Simulation summary

| Compound | Symmetry | Case | Functional | Remark | Result |
|---|---|---|---|---|---|
| a free-standing (010) film of 8 cation layers cut from polar orthorhombic (Pca21) Hf0.5Zr0.5O2 | - | polar axis c, Hf and Zr in alternate planes, with 2 H2O taken up on each face per 27 Å² cell | LDA on r2SCAN+rVV10 geometries | not checked against measurements; sensitive to the arrangement of H | vacuum-level difference ΔE_vac between the two sides (absolute value) 0.00 eV |
| cubic tungsten (W) | Im-3m, cubic | P–vacancy complex, P next to 14 W | DFT-r2SCAN | - | nearest P–W separation 2.74 Å; off-centre distance of phosphorus from the closest ideal tungsten site (vacated) 0.00 Å |
| Ti5Si3 | P63/mcm | Sn on Ti's site, the lowest of the inequivalent sites | optB86b-vdW on r2SCAN geometries | not checked against measurements | dissolution energy of Sn with elemental bulk Sn and Ti as reference states 2.05 eV |
| amorphous Ga2O3 (a-Ga2O3) | - | metal with a share of the trapped electrons at an O vacancy (charge 0) | LAK ΔSCF on r2SCAN geometries | not checked against measurements; a learned potential made the glass; some sites include a lasting rearrangement of the glass | Ga 2p BE shift vs. the defect-free film's Ga mean (average of 33 Ga sites) -0.30 eV; lowest Ga 2p chemical shift from the mean gallium binding energy in the defect-free film (33 sites where the atom is gallium) -0.96 eV; XPS binding-energy shift of Ga 2p from the gallium average in the defect-free film (highest value among 33 sites where the probed atom is Ga) 0.29 eV; intersite spread in the chemical shift of the Ga 2p photoelectron binding energy (1σ, restricted to the 33 sites where that atom is Ga) 0.32 eV; average Ga 2p chemical shift for gallium bonded to 3 O (22 sites, relative to the mean gallium binding energy in the defect-free film) -0.25 eV; average Ga 2p chemical shift for gallium bonded to 4 O (10 sites, relative to the mean gallium binding energy in the defect-free film) -0.39 eV |
| gas-phase dissociative electron attachment e⁻ + guan → (CH3)2CHNCNCH(CH3)2 + NMe2⁻ | - | parent molecule: the neutral radical of the N,N'-diisopropyl-2-dimethylamidoguanidinato ligand | PBE0-D3(BJ)//ωB97X-D3(BJ) | not checked against measurements | reaction threshold energy from thermochemistry at 0 K 0.39 eV |
| gaseous ZnEt(NiPr2)⁻ | - | doublet, anion of: (diisopropylamido)(ethyl)zinc | ωB97X-D3(BJ) | the ion is at best metastable | Zn–C distance (center to ligand) 2.038 Å; interatomic distance d(Zn-N) 1.948 Å; carbon–zinc–nitrogen angle 127 deg |
| the gas-phase reaction SiMe3(NC4H8) + NH3 → SiMe3(NH2) + pyrrolidine | - | NC4H8: pyrrolidino | CCSD(T)//PBE0-D3(BJ) | not checked against measurements; the barrier from the reactants' complex may be much higher | apparent enthalpy barrier of the single step at 298 K, relative to infinitely separated reactants 132.2 kJ mol⁻¹ |
| gaseous SbO2(OH)⁺ | - | doublet, cation of: hydroxodioxoantimony | ωB97X-D3(BJ) | - | maximum Hirshfeld spin population on a single terminal O atom bonded to the central Sb 0.97; Hirshfeld Nα − Nβ for the hydroxo ligand 0.01 |
| bare TiN(100) | - | etch step *Ti + *NH2 + HBr(g) → *Ti-Br + NH3(g) (HBr turning NH2 into NH3; once the site has reacted with 2 HBr), 1.16 nm² cell | r2SCAN+rVV10 | - | zero-point vibrational energy correction to the reaction barrier from the path's starting geometry 0.01 eV; ΔZPE of the transition state relative to the separated reactants 0.01 eV; zero-point energy correction to the reaction energy, from separated reactants to separated products 0.07 eV |
| a-Si3N4 with 4.3 NH2/nm² and 4.3 NH/nm² | - | Al atom (bonded to 2 C and Cl, and to N of the surface) of intact adsorbed AlMe2Cl, coverage 0.86 per nm² | PBEsol ΔSCF on r2SCAN+rVV10 geometries | not checked against measurements; one small patch, and a learned potential made the glass; the surface is metastable, as it has a lower form | Al 2p3/2 BE shift from the vapor-phase Me2AlCl value for Al with bonds to 2 C and Cl -3.46 eV |
| otherwise H-covered Ge(001)-2×1 | - | reaction SiH2Cl2(g) → SiH2Cl* + Cl* (dissociative adsorption; SiH2Cl goes to the Ge atom and Cl to the Sn atom) at the two atoms of one dimer (bare Ge and bare Sn), 2.56 nm² cell | transition-state theory on HSE06-D3(BJ)//r2SCAN+rVV10 | r2SCAN+rVV10 missed its lab check on barriers; a barrierless path may exist | decadic logarithm of the rate per available site in 1/s, from the gas phase over the barrier, at 1 Torr and 300 °C 0.5; decadic logarithm of the rate per available site in 1/s, from the gas phase over the barrier, at 1 Torr and 400 °C 0.6; decadic logarithm of the rate per available site in 1/s, from the gas phase over the barrier, at 1 Torr and 500 °C 0.8; log10(k/s⁻¹) from the adsorbed state at 300 °C 6.5; log10(k/s⁻¹) from the adsorbed state at 400 °C 7.4; log10(k/s⁻¹) from the adsorbed state at 500 °C 8.0 |
| crystalline SiGe (F-43m) containing 6.25 Al_Ge impurities per hundred Ge sites (1.5×10²¹ cm⁻³) | - | ordered alloy, periodic array of neutral dopants, at the undoped r2SCAN lattice, no spin-orbit coupling | HSE06 on r2SCAN geometries | this method missed its lab check | Drude effective mass for an equal density of holes in the rigid bands of the undoped host 0.349 m_0; rigid-band unscreened plasma energy of the pristine host at equal hole density 2.41 eV |